Relaxed structures from a DFT study of interstitial H in amorphous Sn-Zn oxide (Sn:Zn = 1:1)

They can include metastable forms and reference structures, such as a clean host or a free molecule. Learned potentials proposed many of the starting structures, and made any amorphous part.

A periodic cell (HO93Sn31Zn31, charge +1), relaxed in r2SCAN:
156
Lattice="12.4206 0 0 0 12.4206 0 0 0 12.4206" pbc="T T T"
Zn 5.98 7.552 0.027
O 3.242 2.002 0.084
Zn 6.444 11.254 0.095
Zn 11.41 6.879 0.192
Sn 2.651 5.506 0.29
Zn 12.344 9.947 0.332
O 8.395 10.647 0.323
O 11.137 11.461 0.267
O 1.165 4.079 0.372
Zn 8.596 8.559 0.408
O 4.643 6.173 0.452
O 3.03 9.113 0.6
Zn 2.855 11.182 0.602
O 11.202 2.231 1.077
Sn 12.247 0.484 1.212
O 11.357 5.221 1.232
Sn 5.423 4.531 1.376
O 8.225 5.254 1.404
O 8.375 1.071 1.57
O 9.895 7.539 1.582
O 1.16 11.393 1.596
Zn 9.333 2.67 1.713
O 1.869 6.66 1.738
O 6.908 8.153 1.667
Zn 6.489 1.219 1.882
Sn 12.386 3.647 1.943
O 3.34 4.277 1.9
O 6.42 11.498 2.009
O 3.676 0.144 2.13
O 1.14 1.899 2.149
O 11.887 9.321 2.131
Sn 3.188 2.11 2.186
O 5.242 2.649 2.158
Zn 8.567 11.627 2.22
Sn 2.821 8.344 2.413
Sn 9.881 5.624 2.487
Zn 7.088 6.602 2.927
O 11.486 12.307 3.023
O 10.046 3.694 3.174
O 5.876 5.151 3.153
Zn 6.943 9.32 3.212
Sn 10.56 8.441 3.314
O 8.956 9.736 3.325
O 3.867 9.95 3.32
Sn 0.299 10.708 3.327
Zn 2.563 5.505 3.4
Sn 4.964 11.668 3.394
O 0.681 4.42 3.578
O 3.782 7.093 3.59
O 11.309 6.636 3.743
O 1.535 9.066 3.841
O 8.613 5.914 4.035
O 5.651 1.024 4.13
Zn 5.712 3.478 4.174
O 2.82 2.23 4.299
O 8.76 12.214 4.264
O 7.5 2.871 4.446
O 6.338 10.658 4.473
Zn 10.493 0.576 4.613
O 6.765 7.807 4.573
O 11.308 9.84 4.654
O 1.431 11.637 4.694
Zn 1.134 1.143 4.832
Sn 8.911 4.133 4.999
Zn 4.878 7.529 5.036
Zn 7.417 0.999 5.096
Sn 12.4 5.521 5.201
Sn 2.82 10.123 5.156
O 11.761 1.772 5.266
O 2.065 5.519 5.313
Sn 9.212 10.402 5.287
Zn 4.229 1.326 5.445
O 4.092 11.709 5.483
O 4.441 4.008 5.585
O 9.485 8.229 5.602
O 10.726 4.569 5.698
Sn 2.401 3.66 6.1
Zn 12.348 9.083 6.096
O 4.423 9.169 6.133
Sn 7.731 7.29 6.269
O 10.291 11.753 6.312
Sn 5.808 10.771 6.428
O 12.234 7.126 6.452
O 7.709 9.969 6.526
O 9.162 2.724 6.563
O 8.19 5.326 6.634
O 1.698 9.469 6.636
O 1.804 1.734 6.666
O 0.476 4.008 6.708
O 5.684 6.746 6.749
O 6.671 0.21 6.823
Sn 11.227 2.825 6.903
Sn 5.036 4.913 7.329
Zn 10.422 7.739 7.325
O 4.313 1.524 7.366
O 6.413 3.489 7.564
O 11.263 9.57 7.713
O 3.199 4.165 7.899
Zn 1.114 7.297 7.897
O 3.018 6.949 7.974
Zn 4.444 8.216 7.975
Sn 11.367 11.573 7.986
Sn 2.631 0.721 8.142
O 10.991 1.168 8.224
Sn 8.37 3.862 8.158
O 8.316 7.884 8.162
Sn 6.08 1.522 8.336
O 5.846 9.821 8.335
Zn 1.934 10.12 8.432
O 3.471 11.337 8.406
O 0.929 11.947 8.423
O 10.41 4 8.507
Zn 7.98 9.803 8.46
O 7.915 2.039 9.032
Zn 9.245 0.728 9.081
O 0.86 5.691 9.139
O 10.783 7.007 9.075
O 4.944 5.6 9.271
O 0.989 8.71 9.34
Sn 2.873 5.558 9.424
O 8.719 11.248 9.406
O 5.652 0.034 9.684
Sn 11.48 5.171 9.741
O 7.838 4.868 9.82
O 5.242 2.556 9.934
Zn 11.512 8.823 9.899
O 3.638 9.033 9.88
Sn 4.769 10.654 9.888
O 2.627 1.375 10.027
Zn 8.981 7.352 10.001
O 11.39 11.087 9.963
Zn 5.877 4.323 10.321
O 12.218 3.381 10.512
Zn 0.635 11.995 10.512
H 6.913 9.399 10.91
O 2.948 4.238 10.975
O 9.786 9.012 11.023
O 9.623 0.75 11.057
O 2.534 6.747 11.129
Sn 2.032 8.676 11.135
Sn 4.585 1.161 11.192
Sn 9.732 11.095 11.229
Sn 1.618 2.705 11.307
O 10.262 5.785 11.274
O 6.07 9.622 11.33
Zn 10.836 2.312 11.408
O 1.517 10.599 11.474
O 7.734 7.065 11.576
O 0.472 1.068 11.75
O 4.211 11.612 11.66
Sn 8.368 5.042 11.826
O 0.087 8.216 11.841
Zn 8.04 1.557 11.892
O 9.125 3.185 12.084
O 6.459 4.148 12.149
O 6.287 0.882 12.262

A periodic cell (HO93Sn31Zn31, charge +1), relaxed in HSE06:
156
Lattice="12.4206 0 0 0 12.4206 0 0 0 12.4206" pbc="T T T"
O 3.246 2.015 0.077
Zn 6.019 7.471 0.062
Zn 6.479 11.271 0.09
Zn 11.411 6.866 0.179
O 11.164 11.477 0.238
Sn 2.643 5.512 0.283
Zn 12.356 9.947 0.314
O 8.425 10.658 0.341
O 1.163 4.088 0.362
Zn 8.61 8.56 0.412
O 4.629 6.15 0.45
O 3.001 9.112 0.607
Zn 2.848 11.18 0.586
O 11.213 2.232 1.095
Sn 12.255 0.488 1.209
O 11.371 5.221 1.253
Sn 5.389 4.511 1.367
O 8.278 5.262 1.397
O 8.352 1.099 1.584
O 9.922 7.536 1.578
O 1.167 11.418 1.599
Zn 9.336 2.687 1.715
O 1.889 6.663 1.734
O 6.924 8.133 1.676
Zn 6.458 1.214 1.875
Sn 12.403 3.648 1.928
O 3.325 4.271 1.884
O 6.415 11.51 2.005
O 3.688 0.153 2.132
O 1.148 1.912 2.127
O 11.912 9.339 2.115
Sn 3.184 2.103 2.183
O 5.219 2.65 2.156
Zn 8.54 11.652 2.238
Sn 2.822 8.348 2.412
Sn 9.904 5.623 2.503
Zn 7.111 6.574 2.94
O 11.501 12.3 3.013
O 5.877 5.141 3.12
O 10.028 3.701 3.19
Zn 6.962 9.277 3.245
Sn 10.596 8.449 3.272
O 3.856 9.962 3.31
Sn 0.314 10.715 3.315
Zn 2.558 5.512 3.391
O 8.97 9.682 3.36
Sn 4.965 11.661 3.385
O 0.652 4.428 3.565
O 3.773 7.109 3.593
O 11.299 6.653 3.759
O 1.544 9.079 3.824
O 8.63 5.902 4.035
O 5.65 1.008 4.119
Zn 5.715 3.5 4.182
O 2.819 2.233 4.29
O 8.764 12.174 4.272
O 7.491 2.883 4.488
O 6.316 10.634 4.459
Zn 10.511 0.531 4.619
O 6.778 7.774 4.609
O 11.32 9.812 4.631
O 1.436 11.631 4.682
Zn 1.14 1.138 4.848
Sn 8.915 4.136 5.001
Zn 4.882 7.528 5.044
Zn 7.413 0.985 5.085
Sn 2.826 10.127 5.141
Sn 12.399 5.503 5.202
O 11.758 1.746 5.289
O 2.052 5.489 5.299
Sn 9.223 10.36 5.299
Zn 4.227 1.316 5.444
O 4.095 11.7 5.471
O 4.436 4.003 5.607
O 10.731 4.561 5.691
O 9.461 8.227 5.683
Sn 2.404 3.658 6.107
Zn 12.366 9.066 6.077
O 4.42 9.174 6.119
Sn 7.721 7.276 6.314
O 10.316 11.7 6.3
O 12.255 7.109 6.446
Sn 5.803 10.778 6.408
O 7.703 10.014 6.524
O 9.169 2.741 6.561
O 8.206 5.325 6.645
O 1.709 9.49 6.616
O 1.833 1.736 6.664
O 0.472 3.982 6.692
O 6.634 0.219 6.812
O 5.678 6.722 6.76
Sn 11.218 2.818 6.894
Sn 5.024 4.908 7.345
Zn 10.45 7.737 7.331
O 4.307 1.528 7.373
O 6.407 3.506 7.588
O 11.306 9.572 7.709
O 3.183 4.186 7.895
Zn 1.113 7.285 7.912
O 3.018 6.951 7.999
Zn 4.431 8.235 7.976
Sn 11.378 11.57 7.977
Sn 2.629 0.738 8.156
O 10.965 1.148 8.192
Sn 8.371 3.853 8.154
O 8.246 7.898 8.194
Sn 6.068 1.528 8.333
O 5.809 9.859 8.311
Zn 1.907 10.138 8.417
O 3.44 11.358 8.422
O 0.917 11.973 8.425
O 10.414 3.991 8.5
Zn 7.936 9.826 8.457
O 7.91 2.029 8.989
Zn 9.232 0.712 9.091
O 10.768 6.994 9.076
O 0.855 5.686 9.156
O 4.93 5.577 9.279
O 0.997 8.713 9.34
Sn 2.87 5.56 9.433
O 8.698 11.24 9.439
O 5.629 0.052 9.671
Sn 11.477 5.156 9.73
O 7.864 4.838 9.832
O 5.253 2.555 9.944
Zn 11.518 8.814 9.904
O 3.642 9.054 9.893
Sn 4.751 10.682 9.877
O 11.369 11.097 9.945
O 2.621 1.417 10.016
Zn 8.968 7.364 9.994
Zn 5.903 4.318 10.322
O 12.22 3.383 10.517
Zn 0.608 11.995 10.523
H 6.917 9.481 10.881
O 2.926 4.251 10.978
O 9.791 9.02 11.031
O 9.62 0.745 11.064
O 2.538 6.753 11.131
Sn 2.035 8.676 11.126
Sn 4.577 1.17 11.186
Sn 9.737 11.095 11.231
Sn 1.617 2.713 11.308
O 10.285 5.753 11.271
O 6.081 9.72 11.292
Zn 10.836 2.311 11.419
O 1.5 10.586 11.465
O 7.75 7.049 11.581
O 4.159 11.646 11.62
O 0.482 1.08 11.757
Sn 8.392 5.035 11.832
O 0.096 8.207 11.829
Zn 8.048 1.547 11.921
O 9.127 3.183 12.09
O 6.471 4.184 12.169
O 6.276 0.881 12.25

A periodic cell (HO93Sn31Zn31, charge +1), relaxed in r2SCAN:
156
Lattice="12.4206 0 0 0 12.4206 0 0 0 12.4206" pbc="T T T"
Zn 11.635 6.628 0.037
O 3.297 2.117 0.143
Zn 6.728 11.25 0.071
Sn 2.622 5.561 0.343
Zn 5.203 8.361 0.289
O 1.12 4.136 0.387
O 11.103 11.539 0.36
O 4.553 6.264 0.464
Zn 12.307 9.923 0.464
Zn 8.249 8.326 0.594
O 8.552 10.287 0.558
O 3.278 9.085 0.65
Zn 2.846 11.224 0.666
O 11.215 2.371 1.032
Sn 12.269 0.566 1.246
Sn 5.388 4.62 1.325
O 8.643 4.652 1.378
O 11.475 5.395 1.44
O 8.479 1.059 1.71
Zn 6.606 1.316 1.708
Zn 9.279 2.733 1.732
O 6.586 8.213 1.731
O 1.136 11.386 1.652
O 1.858 6.751 1.782
O 3.326 4.321 1.97
O 9.437 7.492 2.023
O 6.479 11.518 2.022
O 5.292 2.701 2.104
Sn 12.394 3.702 2.055
O 3.662 0.188 2.171
O 1.145 1.956 2.196
Sn 3.222 2.166 2.235
O 11.759 9.299 2.216
Zn 8.658 11.667 2.339
Sn 2.865 8.385 2.489
Sn 9.899 5.617 2.628
Zn 6.987 6.738 3.018
O 11.494 12.356 3.031
O 5.978 5.161 3.08
Zn 6.953 9.473 3.22
O 10.219 3.681 3.293
O 8.937 9.897 3.421
O 3.918 10.01 3.383
Sn 0.258 10.71 3.371
Sn 5.011 11.753 3.398
Zn 2.573 5.559 3.47
Sn 10.444 8.447 3.497
O 3.828 7.115 3.641
O 0.758 4.472 3.66
O 11.283 6.64 3.884
O 1.559 9.115 3.857
Zn 5.745 3.492 4.117
O 8.515 5.835 4.139
O 5.567 1.135 4.172
O 2.816 2.27 4.348
O 7.532 2.891 4.448
O 8.786 12.34 4.367
O 6.378 10.809 4.549
Zn 10.546 0.678 4.597
O 6.792 7.937 4.573
O 11.311 9.898 4.723
O 1.434 11.649 4.721
Zn 1.171 1.146 4.875
Zn 7.341 1.029 5.001
Sn 8.982 4.052 5.053
Zn 4.904 7.593 5.102
O 11.834 1.874 5.218
Sn 2.849 10.184 5.2
Sn 12.418 5.556 5.273
O 2.096 5.591 5.402
Sn 9.218 10.534 5.36
Zn 4.196 1.352 5.53
O 9.515 8.242 5.515
O 4.493 3.996 5.588
O 4.12 11.748 5.586
O 10.763 4.545 5.803
Sn 2.448 3.695 6.128
Sn 7.823 7.149 6.127
O 4.454 9.207 6.177
Zn 12.311 9.202 6.204
O 10.412 11.866 6.285
O 12.228 7.182 6.512
Sn 5.865 10.802 6.515
O 9.202 2.594 6.622
O 5.813 6.657 6.626
O 7.761 10.021 6.598
O 1.816 1.754 6.724
O 8.271 5.213 6.678
O 1.712 9.465 6.662
O 0.543 4.055 6.774
O 6.789 0.32 6.881
Sn 11.363 2.804 6.939
Sn 5.107 4.925 7.319
O 4.302 1.538 7.446
Zn 10.429 7.696 7.351
Zn 8.913 0.81 7.6
O 6.462 3.489 7.632
Zn 1.284 7.394 7.776
O 11.175 9.613 7.765
O 3.275 4.211 7.916
O 3.154 7.013 7.991
O 8.422 7.773 7.991
Zn 4.46 8.378 8.078
Sn 2.6 0.722 8.223
O 10.996 1.248 8.187
Sn 8.436 3.837 8.23
Sn 11.146 11.636 8.197
Sn 6.049 1.578 8.405
O 5.849 9.871 8.406
Zn 1.871 10.22 8.442
O 10.477 3.977 8.487
Zn 8.301 9.75 8.512
O 3.441 11.349 8.507
O 9.087 11.57 8.593
O 0.85 11.988 8.589
O 7.992 1.952 9.047
O 0.979 5.787 9.015
O 10.746 6.93 9.171
O 5.016 5.655 9.261
O 0.947 8.751 9.292
Sn 2.951 5.61 9.439
Sn 11.649 5.152 9.581
O 5.622 0.073 9.713
O 7.935 4.959 9.812
Zn 11.422 8.819 9.762
H 8.609 12.037 9.832
Zn 8.83 7.234 9.873
O 2.739 1.541 10.03
O 3.614 9.045 9.961
Sn 4.806 10.655 10.048
O 5.428 2.611 10.084
O 11.349 11.083 10.168
O 0.046 3.348 10.327
O 9.408 9.22 10.268
Zn 5.913 4.458 10.386
Zn 0.624 11.973 10.625
O 8.452 12.186 10.868
O 3.01 4.327 11.027
Sn 1.936 8.684 11.067
Sn 4.575 1.194 11.234
Zn 7.834 1.602 11.155
O 2.376 6.77 11.158
Sn 1.707 2.741 11.346
O 10.67 5.203 11.351
Zn 10.999 2.958 11.513
O 5.935 9.778 11.518
Sn 9.759 10.831 11.461
O 1.414 10.503 11.64
O 3.911 11.755 11.577
O 9.101 2.935 11.66
O 8.329 6.901 11.703
O 0.619 1.058 11.84
Sn 8.555 4.902 11.808
O 12.295 8.239 11.776
O 6.314 0.887 12.231
O 6.553 4.302 12.176

A periodic cell (HO93Sn31Zn31, charge +1), relaxed in HSE06:
156
Lattice="12.4206 0 0 0 12.4206 0 0 0 12.4206" pbc="T T T"
Zn 11.629 6.611 0.036
O 3.301 2.124 0.134
Zn 6.734 11.244 0.079
Sn 2.635 5.569 0.333
Zn 5.205 8.402 0.3
O 11.126 11.54 0.331
O 1.129 4.157 0.37
O 4.553 6.235 0.458
Zn 12.316 9.913 0.463
O 8.558 10.287 0.525
Zn 8.262 8.32 0.601
O 3.304 9.093 0.694
Zn 2.857 11.205 0.667
O 11.226 2.374 1.057
Sn 12.279 0.562 1.245
Sn 5.375 4.606 1.317
O 8.662 4.673 1.376
O 11.464 5.382 1.453
O 1.135 11.388 1.646
O 8.462 1.08 1.743
Zn 6.585 1.304 1.703
Zn 9.28 2.746 1.748
O 6.594 8.22 1.729
O 1.886 6.751 1.776
Sn 0.009 3.71 2.019
O 3.319 4.309 1.957
O 6.476 11.519 2.034
O 5.277 2.702 2.099
O 9.436 7.484 2.051
O 3.679 0.192 2.173
O 1.161 1.966 2.159
Sn 3.226 2.159 2.231
O 11.757 9.295 2.214
Zn 8.631 11.695 2.385
Sn 2.879 8.381 2.502
Sn 9.899 5.612 2.652
Zn 6.979 6.737 3.02
O 11.51 12.347 3.02
O 5.984 5.153 3.051
Zn 6.963 9.466 3.24
O 10.155 3.691 3.329
O 8.946 9.905 3.432
O 3.919 10.022 3.397
Sn 0.264 10.7 3.358
Sn 5.012 11.751 3.408
Zn 2.569 5.557 3.455
Sn 10.448 8.449 3.497
O 0.726 4.467 3.644
O 3.826 7.119 3.653
O 1.574 9.125 3.839
O 11.271 6.638 3.894
Zn 5.736 3.508 4.117
O 5.562 1.121 4.172
O 8.509 5.84 4.168
O 2.813 2.272 4.332
O 8.787 12.334 4.407
O 7.502 2.906 4.515
Zn 10.572 0.641 4.609
O 6.795 7.93 4.583
O 6.366 10.805 4.558
O 11.329 9.875 4.702
O 1.439 11.643 4.696
Zn 1.176 1.14 4.883
Zn 7.332 1.031 5.021
Sn 8.972 4.052 5.065
Zn 4.906 7.593 5.121
O 11.836 1.863 5.229
Sn 2.852 10.195 5.191
Sn 12.41 5.535 5.263
O 2.075 5.559 5.38
Sn 9.221 10.522 5.367
Zn 4.189 1.349 5.536
O 9.506 8.252 5.504
O 4.479 3.973 5.604
O 4.12 11.743 5.599
O 10.762 4.537 5.801
Sn 2.444 3.692 6.128
Sn 7.832 7.12 6.107
O 4.444 9.212 6.17
Zn 12.312 9.189 6.197
O 10.465 11.808 6.264
O 12.231 7.162 6.498
Sn 5.862 10.807 6.517
O 9.203 2.604 6.633
O 5.833 6.596 6.591
O 1.712 9.489 6.643
O 7.763 10.052 6.604
O 1.852 1.753 6.716
O 8.296 5.208 6.692
O 0.538 4.036 6.76
O 6.768 0.321 6.897
Sn 11.352 2.807 6.925
Sn 5.101 4.907 7.322
Zn 10.432 7.679 7.339
O 4.303 1.542 7.462
Zn 8.925 0.831 7.634
O 6.46 3.496 7.656
Zn 1.263 7.366 7.787
O 11.178 9.605 7.762
O 3.261 4.231 7.903
O 3.139 7.017 8.009
O 8.427 7.765 7.962
O 10.996 1.24 8.148
Zn 4.399 8.426 8.083
Sn 2.6 0.74 8.235
Sn 8.438 3.838 8.233
Sn 11.155 11.633 8.185
Sn 6.043 1.58 8.411
O 5.796 9.904 8.39
Zn 1.84 10.245 8.42
O 10.479 3.969 8.486
Zn 8.36 9.75 8.488
O 3.41 11.374 8.528
O 9.119 11.577 8.576
O 0.838 12.011 8.59
O 7.981 1.963 9.047
O 0.974 5.772 9.044
O 10.752 6.911 9.162
O 5.004 5.633 9.251
O 0.938 8.753 9.271
Sn 2.951 5.607 9.437
Sn 11.645 5.135 9.581
O 5.607 0.084 9.714
Zn 11.413 8.814 9.745
O 7.95 4.947 9.819
H 8.638 12.068 9.841
Zn 8.837 7.224 9.857
O 2.736 1.563 10.027
O 3.592 9.074 9.961
Sn 4.783 10.678 10.043
O 5.435 2.604 10.096
O 11.348 11.079 10.153
O 0.043 3.347 10.346
O 9.416 9.227 10.259
Zn 5.928 4.455 10.381
Zn 0.613 11.966 10.64
O 8.502 12.215 10.857
O 2.991 4.338 11.021
Sn 1.911 8.674 11.03
Sn 4.573 1.198 11.234
Zn 7.828 1.613 11.159
O 2.403 6.784 11.155
Sn 1.709 2.746 11.346
O 10.674 5.2 11.344
Sn 9.77 10.835 11.449
Zn 10.995 2.96 11.532
O 5.911 9.807 11.503
O 1.421 10.477 11.637
O 3.892 11.774 11.563
O 9.097 2.947 11.673
O 8.354 6.896 11.698
O 0.621 1.068 11.846
Sn 8.557 4.906 11.816
O 12.309 8.222 11.772
O 6.308 0.879 12.224
O 6.559 4.321 12.184

A periodic cell (HO93Sn31Zn31, charge +1), relaxed in r2SCAN:
156
Lattice="12.4206 0 0 0 12.4206 0 0 0 12.4206" pbc="T T T"
O 3.25 2.068 0.137
Zn 6.507 11.166 0.149
Zn 11.368 6.817 0.24
Zn 5.21 8.231 0.242
O 8.472 10.588 0.231
Sn 2.594 5.549 0.32
Zn 8.254 8.543 0.325
O 11.078 11.488 0.341
O 1.114 4.12 0.381
Zn 12.233 9.928 0.362
O 4.53 6.27 0.477
O 3.263 9.048 0.641
Zn 2.868 11.161 0.656
O 11.199 2.243 1.146
Sn 12.275 0.483 1.246
Sn 5.364 4.632 1.373
O 11.335 5.245 1.39
O 8.201 5.321 1.509
O 8.352 1.062 1.634
O 6.7 8.252 1.608
O 1.784 6.722 1.746
O 9.781 7.575 1.688
O 1.213 11.42 1.674
Zn 9.313 2.669 1.792
Zn 6.448 1.21 1.941
O 3.3 4.305 1.927
Sn 12.403 3.662 1.986
O 6.486 11.391 2.092
O 3.783 0.162 2.163
O 1.157 1.923 2.173
Sn 3.214 2.117 2.225
O 5.257 2.719 2.2
O 11.918 9.304 2.167
Zn 8.71 11.637 2.18
Sn 2.798 8.353 2.459
Sn 9.841 5.68 2.611
Zn 7.039 6.684 2.804
Zn 6.994 9.437 3.148
O 11.509 12.313 3.05
O 5.837 5.243 3.151
O 9.966 3.724 3.251
O 8.988 9.919 3.272
Zn 2.531 5.513 3.421
Sn 10.519 8.499 3.355
O 3.892 9.952 3.39
Sn 0.322 10.712 3.367
Sn 5.013 11.637 3.474
O 0.691 4.432 3.625
O 3.751 7.073 3.586
O 11.26 6.663 3.828
O 1.551 9.075 3.885
O 5.665 1.004 4.184
Zn 5.683 3.573 4.152
O 8.511 5.926 4.191
O 2.848 2.219 4.315
O 8.81 12.32 4.336
O 7.437 2.921 4.493
O 6.746 7.904 4.461
O 6.428 10.678 4.6
Zn 10.579 0.618 4.658
O 11.342 9.872 4.666
O 1.486 11.646 4.72
Zn 1.166 1.142 4.865
Zn 7.445 1.058 5.023
Zn 4.89 7.483 5.002
Sn 8.918 4.072 5.061
O 11.826 1.869 5.24
Sn 12.398 5.545 5.229
Sn 2.826 10.119 5.216
Sn 9.228 10.499 5.299
O 2.064 5.556 5.352
O 9.447 8.332 5.39
Zn 4.229 1.327 5.497
O 4.437 3.968 5.612
O 4.164 11.665 5.596
O 10.73 4.586 5.745
Sn 7.808 7.122 5.99
Sn 2.408 3.683 6.122
O 4.396 9.078 6.136
Zn 12.268 9.178 6.204
O 10.477 11.78 6.264
O 12.187 7.159 6.479
Sn 5.827 10.597 6.51
O 9.187 2.672 6.61
O 5.782 6.613 6.559
O 1.885 1.739 6.679
O 0.501 4.036 6.739
O 8.224 5.236 6.665
O 1.662 9.469 6.676
O 7.861 10.254 6.745
Sn 11.272 2.845 6.92
O 6.816 0.261 6.97
Sn 5.051 4.923 7.328
Zn 10.402 7.612 7.3
H 7.639 12.279 7.317
O 4.388 1.456 7.426
O 6.41 3.496 7.646
O 11.054 9.56 7.741
O 3.225 4.16 7.922
Zn 1.125 7.298 7.873
O 8.433 7.765 7.866
O 3.025 6.939 7.976
Zn 4.345 8.289 8.07
Sn 11.225 11.599 8.12
Sn 2.636 0.71 8.188
O 11.147 1.261 8.248
Sn 8.385 3.894 8.205
O 5.736 9.759 8.368
Sn 6.061 1.611 8.509
O 10.421 3.972 8.543
Zn 8.627 9.721 8.498
Zn 1.912 10.16 8.463
O 3.471 11.348 8.498
O 0.907 11.953 8.478
O 9.225 11.591 8.984
O 0.862 5.678 9.115
O 10.7 6.909 9.122
Zn 9.466 1.116 9.185
O 7.915 2.134 9.169
O 4.948 5.639 9.262
O 0.89 8.713 9.291
Sn 2.87 5.55 9.435
O 5.692 0.044 9.766
O 7.895 4.968 9.842
Sn 11.505 5.137 9.774
Zn 8.769 7.18 9.783
Zn 11.384 8.766 9.818
O 3.515 9.062 9.898
O 2.635 1.468 10.031
Sn 4.786 10.624 10.011
O 5.262 2.621 10.087
O 11.526 11.047 10.093
O 9.465 9.248 10.325
Zn 5.898 4.441 10.375
O 12.225 3.33 10.538
Zn 0.752 11.979 10.564
O 2.932 4.277 11.014
O 9.609 0.804 11.147
O 2.417 6.757 11.134
Sn 1.888 8.652 11.074
Sn 9.776 11.164 11.149
Sn 4.561 1.171 11.265
Sn 1.619 2.717 11.343
O 10.408 5.576 11.396
Zn 10.807 2.427 11.542
O 8.003 7.054 11.543
O 5.858 9.711 11.496
O 1.439 10.499 11.637
O 3.928 11.724 11.571
O 0.545 1.037 11.816
O 12.305 8.22 11.784
Sn 8.415 5.104 11.912
Zn 7.987 1.558 11.976
O 9.059 3.197 12.194
O 6.466 4.26 12.192
O 6.251 0.811 12.357

A periodic cell (HO93Sn31Zn31, charge +1), relaxed in HSE06:
156
Lattice="12.4206 0 0 0 12.4206 0 0 0 12.4206" pbc="T T T"
O 3.26 2.081 0.132
Zn 6.526 11.173 0.143
Zn 11.357 6.807 0.235
O 8.482 10.599 0.212
Sn 2.592 5.562 0.315
Zn 5.198 8.261 0.256
Zn 8.253 8.548 0.309
O 11.114 11.497 0.311
O 1.118 4.134 0.37
Zn 12.245 9.918 0.366
O 4.516 6.26 0.472
O 3.295 9.059 0.689
Zn 2.877 11.138 0.651
Sn 12.29 0.483 1.243
O 11.213 2.241 1.158
Sn 5.336 4.63 1.36
O 11.34 5.238 1.402
O 8.245 5.333 1.508
O 6.71 8.254 1.6
O 8.329 1.084 1.652
O 1.804 6.731 1.743
O 9.795 7.571 1.717
O 1.218 11.425 1.671
Zn 9.318 2.682 1.79
Zn 6.414 1.209 1.932
O 3.29 4.304 1.913
Sn 0.002 3.663 1.965
O 1.17 1.934 2.145
O 6.486 11.389 2.098
O 3.807 0.173 2.169
Sn 3.216 2.114 2.222
O 5.239 2.732 2.194
O 11.914 9.312 2.172
Zn 8.655 11.661 2.242
Sn 2.813 8.35 2.473
Sn 9.863 5.68 2.629
Zn 7.065 6.672 2.786
O 11.533 12.312 3.043
O 5.845 5.244 3.114
Zn 6.999 9.418 3.161
O 9.942 3.731 3.265
O 8.991 9.911 3.299
Zn 2.519 5.515 3.411
Sn 10.528 8.503 3.361
O 3.899 9.963 3.407
Sn 0.33 10.71 3.357
Sn 5.019 11.636 3.48
O 0.666 4.434 3.61
O 3.74 7.076 3.606
O 11.258 6.668 3.843
O 1.567 9.091 3.868
Zn 5.684 3.6 4.148
O 5.664 0.994 4.181
O 8.523 5.922 4.202
O 2.847 2.223 4.3
O 8.809 12.306 4.355
O 7.423 2.937 4.538
O 6.759 7.884 4.466
O 6.415 10.668 4.603
Zn 10.6 0.579 4.665
O 11.355 9.864 4.655
O 1.493 11.642 4.701
Zn 1.176 1.139 4.874
Zn 7.441 1.062 5.029
Zn 4.9 7.485 5.012
Sn 8.92 4.074 5.066
Sn 12.393 5.527 5.227
Sn 2.832 10.13 5.206
O 11.829 1.844 5.263
O 2.044 5.527 5.34
Sn 9.224 10.482 5.311
O 9.446 8.333 5.401
Zn 4.223 1.326 5.501
O 4.429 3.956 5.627
O 4.17 11.661 5.601
O 10.737 4.568 5.736
Sn 7.813 7.105 5.986
Sn 2.407 3.683 6.129
O 4.395 9.084 6.136
Zn 12.276 9.164 6.195
O 10.484 11.74 6.264
O 5.799 6.57 6.541
O 12.19 7.141 6.471
Sn 5.82 10.6 6.506
O 9.193 2.684 6.609
O 1.926 1.739 6.672
O 0.498 4.012 6.731
O 8.251 5.236 6.672
O 1.669 9.493 6.655
O 7.852 10.266 6.743
Sn 11.265 2.837 6.914
O 6.795 0.255 6.977
Sn 5.048 4.914 7.331
Zn 10.401 7.615 7.297
H 7.611 12.265 7.313
O 4.389 1.459 7.441
O 6.407 3.508 7.666
O 11.068 9.56 7.739
O 3.217 4.181 7.914
Zn 1.108 7.266 7.882
O 8.421 7.763 7.853
O 3.013 6.942 7.999
Zn 4.303 8.325 8.076
Sn 11.219 11.596 8.121
Sn 2.635 0.728 8.204
O 11.128 1.251 8.223
Sn 8.389 3.887 8.198
O 5.704 9.798 8.362
Zn 1.88 10.187 8.44
Sn 6.053 1.616 8.516
O 10.424 3.96 8.539
Zn 8.618 9.721 8.502
O 3.442 11.37 8.517
O 0.895 11.979 8.483
O 9.24 11.583 8.984
O 7.911 2.128 9.134
O 0.861 5.665 9.14
O 10.698 6.886 9.114
Zn 9.454 1.102 9.181
O 4.94 5.622 9.256
O 0.873 8.715 9.266
Sn 2.873 5.549 9.438
O 5.671 0.057 9.766
O 7.919 4.954 9.843
Sn 11.502 5.118 9.768
Zn 8.761 7.139 9.757
Zn 11.364 8.758 9.807
O 3.495 9.087 9.893
O 2.638 1.508 10.023
Sn 4.761 10.647 10.009
O 5.277 2.618 10.101
O 11.525 11.05 10.083
O 9.466 9.262 10.326
Zn 5.921 4.442 10.373
O 12.229 3.327 10.548
Zn 0.741 11.972 10.582
O 2.916 4.294 11.015
Sn 1.857 8.642 11.027
O 9.606 0.795 11.143
O 2.425 6.772 11.132
Sn 9.789 11.164 11.147
Sn 4.56 1.178 11.265
Sn 1.624 2.726 11.346
O 10.423 5.55 11.39
O 8.038 7.042 11.536
O 5.832 9.741 11.486
Zn 10.808 2.425 11.556
O 1.446 10.468 11.634
O 3.899 11.749 11.551
O 0.567 1.044 11.826
O 12.304 8.211 11.773
Sn 8.429 5.104 11.922
Zn 8 1.542 12.005
O 9.058 3.199 12.199
O 6.474 4.299 12.206
O 6.242 0.811 12.351
